First-principles data

| Compound | Symmetry | Case | Functional | Result |
|---|---|---|---|---|
| Al3PSb2 | Pm, No. 6 | neutral Sb-site vacancy (VSb) (site 1 of 4), 48-atom cell, from the pure elements | MACE-MPA-0 (machine-learned potential) | formation energy 2.24 eV |
| BaNiCu2 (11-20) | R3m, No. 160 | 10.4 Å film | r2SCAN | density of states within about 0.2 eV of the Fermi level 0.536 states/eV per atom |